Within r²SCAN+rVV10, YbRe2O8 (P-3m1) is found to have an electron mass (in the ab plane) of 1.1 m_e and an electron mass (along c) of 2.5 m_e.
Within r²SCAN+rVV10, LiTlPm2S4 (Cmcm) is found to have an electron mass (along a) of 0.31 m_e, an electron mass (along b) of 0.90 m_e and an electron mass (along c) of 5.4 m_e.
Nd<sub>3</sub>ScO<sub>6</sub> (#148) was studied in DFT (r2SCAN), where its electron mass (in the ab plane) equals 1.4 m_e and its electron mass (along c) equals 1.2 m_e.
C<sub>4</sub>S<sub>3</sub>Cl<sub>4</sub> (#2) was studied in r²SCAN+rVV10, where its electron mass (at 16° from [1−10]) equals 1.4 m_e, its electron mass (at 15° from [110]) equals 9.1 m_e and its electron mass (at 22° from c) equals 22 m_e.
YVRh2Sb2 (Pmn21) was studied in DFT (r2SCAN), where its electron mass (along a) equals 1.1 m_e, its electron mass (along c) equals 1.2 m_e and its electron mass (along b) equals 13 m_e.
TlPdPaSe<sub>3</sub> (#63) was studied in r²SCAN+rVV10, where its electron mass (along a) equals 4.5 m_e and its electron mass (along b) equals 39 m_e.
Within r²SCAN+U, FrFe(SO<sub>4</sub>)<sub>2</sub> (#147) is found to have an electron mass (in the ab plane) of 5.9 m_e.
Within r²SCAN+U+rVV10, RbPbVCl<sub>6</sub> (#149) is found to have an electron mass (in the ab plane) of 13 m_e and an electron mass (along c) of 7.2 m_e.
Within r²SCAN+rVV10, Cd2Cl3F (C2/m) is found to have an electron mass (at 6° from c) of 0.41 m_e, an electron mass (along b) of 0.42 m_e and an electron mass (at 6° from the normal to the bc plane) of 0.49 m_e.
Rb<sub>2</sub>CaCd<sub>2</sub>O<sub>4</sub> (#12) was studied in DFT (r2SCAN), where its electron mass (at 20° from the normal to the ab plane) equals 0.28 m_e, its electron mass (at 20° from a) equals 0.62 m_e and its electron mass (along b) equals 0.70 m_e.
PaSbSe<sub>4</sub> (#12) was studied in r²SCAN+rVV10, where its electron mass (along b) equals 2.4 m_e, its electron mass (along c) equals 2.4 m_e and its electron mass (normal to the bc plane) equals 48 m_e.
LuCd<sub>2</sub>SbO<sub>6</sub> (#146) was studied in DFT (r2SCAN), where its electron mass (in the ab plane) equals 0.27 m_e and its electron mass (along c) equals 0.30 m_e.
Na<sub>3</sub>CoH<sub>6</sub> (#62) was studied in DFT (r2SCAN), where its electron mass (along b) equals 0.57 m_e, its electron mass (along a) equals 0.80 m_e and its electron mass (along c) equals 1.8 m_e.
Within r²SCAN+rVV10, C5H13ClN2O (P21) is found to have an electron mass (at 9° from a) of 4.0 m_e, an electron mass (along b) of 8.2 m_e and an electron mass (at 9° from the normal to the ab plane) of 22 m_e.
Within DFT (r2SCAN), PaCmO<sub>4</sub> (#166) is found to have an electron mass (in the ab plane) of 3.4 m_e and an electron mass (along c) of 7.6 m_e.
TlIO<sub>3</sub> (#160) was studied in DFT (r2SCAN), where its electron mass (in the ab plane) equals 0.52 m_e and its electron mass (along c) equals 0.57 m_e.